Simulation summary

crystal, system, theory, remark, result
H₂O₂ on clean monoclinic HfO₂(1̄11), "coverage 0.76 per nm², intact", HSE06-D3//r2SCAN+rVV10, "at best metastable, as a reacted form is lower in r2SCAN+rVV10", binding energy to the surface (negative if bound) -1.46 eV
NH₃* on bixbyite In₂O₃(111) fluorinated with 3.4 bridging F per nm², "coverage 0.56 per nm², intact", RPA@PBEsol//r2SCAN+rVV10, not checked against measurements, binding energy to the surface (negative if bound) -1.19 eV
C₂H₂ adsorbed on Zn-precovered Ir(111) with 15.5 Zn atoms per nm², 1.03 nm² cell, rev-vdW-DF2, this method missed its lab check on clean surfaces, ΔE_ads (negative for stable adsorption) -0.76 eV; coverage-induced change in adsorption energy from the clean surface (positive if weaker) 2.29 eV
hydroxylated bixbyite Y₂O₃(111) (3.1 bridging OH per nm²) with adsorbed Si₂Cl₆, "coverage 0.52 per nm², intact", ωB97M-V//r2SCAN+rVV10, "not checked against measurements; partly dissociated, with a bond stretched by over 18%; at best metastable, as a reacted form is lower in r2SCAN+rVV10", binding energy to the surface (negative if bound) -2.97 eV
"Zr(NEtMe)4 adsorbed on bare cubic TaN(100), distorted", "coverage 0.65 per nm², intact", rev-vdW-DF2, "the same calculation in r2SCAN+rVV10 missed its lab check; the thin slab distorts; the surface is metastable, as it has a lower form", binding energy to the surface (negative if bound) -3.28 eV
C₂H₆ adsorbed on the Co/Si-terminated CoSi₂(110) surface, -, r2SCAN+rVV10//rev-vdW-DF2, the same calculation in rev-vdW-DF2 missed its lab check, "ΔE_ads (negative for stable adsorption) -0.31 eV; E_f (vs. CH₄(g), H₂(g)) 0.50 eV"
N₂O adsorption complex on an amorphous SiO₂ surface carrying Si-CH₃ groups (4.1 groups/nm²), "coverage 0.69 per nm², intact", rev-vdW-DF2//r2SCAN+rVV10, "not checked against measurements; one small patch, and a learned potential made the glass", binding energy to the surface (negative if bound) -0.28 eV
"RuCpEt(CO)2 adsorbed on TiN(111), with a full layer of O in the places of the next N, and H on one O in three", "coverage 1.08 per nm², intact", r2SCAN+rVV10, not checked against measurements; an idealized termination, binding energy to the surface (negative if bound) -0.97 eV